Simulation summary

crystal; system; theory; remark; G(top) − G(bottom) at 25 °C for the two points that set the ωB97M-V barrier [kJ mol⁻¹]
H₃PO₄-assisted Si(NH₂)₃-N(SiH₃)₂ + H2O reaction (aqueous Si–N cleavage, silicon nitride cluster model); 1 M etchant, 3 more waters treated explicitly, associative channel; B3LYP-D4/C-PCM; "this method missed its lab check; probably overstates the barrier, as another protonated group would leave first; ωB97M-V's Si-N barriers are far below those from measured etch rates"; 83.5
H₃O⁺-mediated acid hydrolysis of SiCl₂(OH)-Cl at the silicon–chlorine bond in aqueous media; 1 M etchant, 3 more waters treated explicitly, associative channel; B3LYP-D4/C-PCM; "this method missed its lab check; probably too high, as the hydronium must stay beside the bond"; 78.0
aqueous cleavage of the Si-O bond of SiF2-O in the ring SiF2O(SiH2O)4 (a cluster model of SiO2) by HF with H3O⁺; extra explicit H2O: 3, etchant: 1 mol/L, preassociated, mechanism: associative; B3LYP-D4/C-PCM; this method missed its lab check; 55.7
Si-C bond breaking by acid hydrolysis (H₃O⁺, aqueous) in the Si(OH)₂F-CH₃ cluster model of a low-dielectric-constant organosilicate; 1 M etchant, 3 more waters treated explicitly, associative channel; B3LYP-D4/C-PCM; "this method missed its lab check; probably too high, as the hydronium must stay beside the bond"; 206.3
F⁻-induced Si–Si bond scission in the silicon model cluster SiH(SiH₃)(OH)–SiH₃ in water; 1 M etchant, 3 more waters treated explicitly, associative channel; B3LYP-D4/C-PCM; "this method missed its lab check; rough, as its top isn't a saddle"; 79.6
aqueous-phase oxidation of SiH(GeH₃)(SiH₃)-GeH₃ (a cluster representing SiGe) at the Si-Ge bond by the HO₂⁻ ion; 3 additional explicit water molecules, 1 M etchant, stepwise oxidation; B3LYP-D4/C-PCM; "this method missed its lab check; ωB97M-V's barriers for Ge and SiGe are far above those from measured etch rates"; 59.7
In–N bond cleavage in In(OH)₂(H₂O)-NHIn(OH)₂(H₂O) (a cluster model of InN) by OH⁻ in aqueous solution; 3 additional explicit water molecules, 1 M etchant, hydrolysis; B3LYP-D4/C-PCM; "this method missed its lab check; the metal has fewer neighbors than in many solids, so may react far more easily than its film; the metal may hold too few waters; ωB97M-V's barriers on metals are below measured ones; forms with a further bridge, which can be much lower, were left out"; 57.0
reaction Sn(OH)₃-OSn(OH)₃ + CH3COOH (aq, Sn-O cleavage, SnO₂ cluster model); 1 M etchant, 3 more waters treated explicitly, bond from the metal to the incoming group forms first; B3LYP-D4/C-PCM; "this method missed its lab check; the metal has fewer neighbors than in many solids, so may react far more easily than its film; the metal may hold too few waters; ωB97M-V's barriers on metals are below measured ones; forms with a further bridge, which can be much lower, were left out"; 62.9
SiH(SiH₃)₂-SiH₃ + HO₂⁻ (aqueous Si–Si cleavage, O–O bond retained, Si cluster model); 1 M etchant, 3 more waters treated explicitly, associative channel; B3LYP-D4/C-PCM; this method missed its lab check; 103.4
the aqueous cleavage of the Si-N bond of Si(NH2)2(OH)-NHSiH3 (a cluster model of silicon nitride) by NH2O⁻; 3 further explicit waters, etchant at 1 mol/L, associative path; B3LYP-D4/C-PCM; "this method missed its lab check; ωB97M-V's Si-N barriers are far below those from measured etch rates"; 78.2
Si-O bond-breaking step in wet etching of SiO₂ (modeled by the Si(OSiH₃)₂(OH)-OSiH₃ cluster) by liquid water; 3 additional explicit water molecules, pure water, associative mechanism; B3LYP-D4/C-PCM; this method missed its lab check; 90.4
attack of aqueous H₂F₃⁻ that breaks the Si–Si bond of the Si cluster model SiH₃-SiH₃; 1 M etchant, 3 more waters treated explicitly, associative channel; B3LYP-D4/C-PCM; this method missed its lab check; 110.8
In-As bond-breaking step in wet etching of InAs (modeled by the In(OH)₂(H₂O)-AsH₂ cluster) by liquid water; hydrolyzed in pure water, 3 more waters included explicitly; B3LYP-D4/C-PCM; "this method missed its lab check; the metal has fewer neighbors than in many solids, so may react far more easily than its film; the metal may hold too few waters; ωB97M-V's barriers on metals are below measured ones"; 93.0
the aqueous cleavage of the Si-Br bond of SiH3-Br by water; 3 further explicit waters, in pure water, associative path; B3LYP-D4/C-PCM; "this method missed its lab check; rough, as its top isn't a saddle"; 23.7
H₂PO₄⁻-mediated cleavage of the Si-O bond of Si(OH)₃-OH in water; 1 M etchant, 3 more waters treated explicitly, associative channel; B3LYP-D4/C-PCM; this method missed its lab check; 65.1
the aqueous cleavage of the Si-Si bond of Si(SiH3)F2-SiH3 (a cluster model of silicon) by F⁻ with NH4⁺; 3 further explicit waters, etchant at 1 mol/L, its parts already together, associative path; B3LYP-D4/C-PCM; this method missed its lab check; 80.2